Simulation summary

| formula | case | method | remark | result |
|---|---|---|---|---|
| a free-standing (001) film of 6 cation layers cut from monoclinic (P21/c) ZrO2 | with 3 H2O taken up on each face per 27 Å² cell | r2SCAN+rVV10 | not checked against measurements | cation layer 1–2 spacing (surface layer = 1, avg. of both sides) 2.572 Å; cation layer 2–3 spacing (surface layer = 1, avg. of both sides) 2.584 Å; cation layer 3–4 spacing (surface layer = 1, avg. of both sides) 2.597 Å |
| unsupported 8-cation-layer HfO₂ (011) slab cleaved from the monoclinic P21/c phase | 3 O adsorbed as peroxide per 37 Å² cell on each surface | r2SCAN+rVV10 | not checked against measurements | cation layer 1–2 spacing (surface layer = 1, avg. of both sides) 1.429 Å; cation layer 2–3 spacing (surface layer = 1, avg. of both sides) 2.147 Å; cation layer 3–4 spacing (surface layer = 1, avg. of both sides) 1.526 Å; cation layer 4–5 spacing (surface layer = 1, avg. of both sides) 2.139 Å |